Computed values

[DFT (r2SCAN)] a-In-Zn-O (cation ratio In:Zn = 1:1), O atom (bonded to 2 In and 2 Zn; 2.83 Å from the defect) at an O vacancy holding two H (charge 0; as two H on metals; the missing O was bonded to 2 In and 1 Zn; nearest metals Zn at 1.9 Å, In at 2.0 Å, In at 2.1 Å, In at 3.1 Å and In at 3.4 Å) (remark: not checked against measurements; a learned potential made the glass; includes a lasting rearrangement of the glass; with the core hole its sign may differ): O 1s binding energy shift without final-state effects, relative to the O average in the defect-free film = -0.40 eV, O 1s binding energy shift without final-state effects, relative to the same atom in the absence of the defect = 0.06 eV
[DFT (r2SCAN)] low-density a-InGaZnO4 model with ρ = 5.53 g·cm⁻³, O atom (bonded to 2 In and 1 Zn; 3.18 Å from the defect) at interstitial H (charge +1; as a hydroxyl; nearest metals In at 2.6 Å, Ga at 2.6 Å, In at 3.0 Å, Ga at 3.0 Å and Zn at 3.5 Å) (remark: not checked against measurements; a learned potential made the glass; includes a lasting rearrangement of the glass; without the cell's charged background, about 0.2 eV higher per unit of positive charge; with the core hole its sign may differ): O 1s binding energy shift without final-state effects, relative to the O average in the defect-free film = -0.42 eV, O 1s binding energy shift without final-state effects, relative to the same atom in the absence of the defect = -0.27 eV